[vdW-DF3-opt2] IrPtNiAl3 (space group P4mm): volume = 13.3 Å³/atom
[r²SCAN] In5Al2Sb7 (space group R3m, #160) (remark: without LO-TO splitting): highest zone-center phonon = 316 cm-1
[HSE06] CsTaO3 (space group Pm-3m, #221): lattice constant a = 4.099 Å, density = 8.726 g/cm³, mean distance to the nearest neighbour = 2.219 Å, mean distance from Cs to its 12 nearest neighbours = 2.898 Å
[SevenNet-0+D3(BJ) (machine-learned potential)] LiInRuH6 (space group P312): formation energy = -0.18 eV/atom
[HSEsol] B2 NiMn (space group Pm-3m), -0.8% uniaxial strain along [110]: computed band gap = 0.00 eV [experimental value: unstrained NiMn (L1_0, P4/mmm): band gap = 0 eV (a metal, no gap)]
[r²SCAN] Na2CdSnTe4 (space group I-4), on the lattice of Na2ZnSnTe4 (remark: without LO-TO splitting): highest zone-center phonon = 199 cm-1
[HSE12s+SOC] CaNi3ZnAl (space group P2/m, #10): computed band gap = 0.00 eV
[rVV10] SnClI (space group Pnma): lowest optical phonon at the zone centre (negative if imaginary) = 23.56 cm⁻¹
[PET-OMat-S (machine-learned potential)] BaRhIrSn2 (space group I-4m2, #119) (remark: without LO-TO splitting): highest zone-center phonon = 201 cm-1
[PET-OMat-S (machine-learned potential)] HgMnSSe (space group Cm, #8) (remark: not the ground state): volume = 26.1 Å³/atom
[r2SCAN+D3(BJ)] Pd2Te2I3Br (space group Pm): volume = 29.8 Å³/atom
[r²SCAN] In4CN2O (space group I-42m, #121): volume = 16.0 Å³/atom